Computed values

ωB97M-V//ωB97X-D3(BJ) gives gaseous RhCp(vtms)(CO) (name: carbonyl(cyclopentadienyl)(vinyltrimethylsilane)rhodium) a C 2p contribution to the hole orbital after ionisation without geometry relaxation of 66 %, a Rh 4d contribution to the hole orbital after ionisation without geometry relaxation of 25 %, an O 2p contribution to the hole orbital after ionisation without geometry relaxation of 5 % and a root-mean-square (RMS) radius of the orbital from which the electron is removed in vertical ionization of 2.2 angstrom. ωB97M-V//ωB97X-D3(BJ) gives gaseous LaEt2(NH2) (name: amidodiethyllanthanum) a C 2p contribution to the hole orbital after ionisation without geometry relaxation of 67 %, a La 5d contribution to the hole orbital after ionisation without geometry relaxation of 15 %, a H 1s contribution to the hole orbital after ionisation without geometry relaxation of 8 % and a root-mean-square (RMS) radius of the orbital from which the electron is removed in vertical ionization of 1.7 angstrom. ωB97M-V//ωB97X-D3(BJ) gives gaseous LaH(tBu)2 (name: bis(tert-butyl)hydridolanthanum) a C 2p contribution to the hole orbital after ionisation without geometry relaxation of 58 %, a H 1s contribution to the hole orbital after ionisation without geometry relaxation of 17 %, a La 5d contribution to the hole orbital after ionisation without geometry relaxation of 16 % and a root-mean-square (RMS) radius of the orbital from which the electron is removed in vertical ionization of 2.0 angstrom. ωB97M-V//ωB97X-D3(BJ) predicts that gaseous Nb(O)HEt2 (name: diethylhydridooxoniobium) has a C 2p contribution to the hole orbital after ionisation without geometry relaxation of 71 %, a H 1s contribution to the hole orbital after ionisation without geometry relaxation of 12 %, a Nb 4d contribution to the hole orbital after ionisation without geometry relaxation of 6 %, an O 2p contribution to the hole orbital after ionisation without geometry relaxation of 4 % and a root-mean-square (RMS) radius of the orbital from which the electron is removed in vertical ionization of 2.0 angstrom.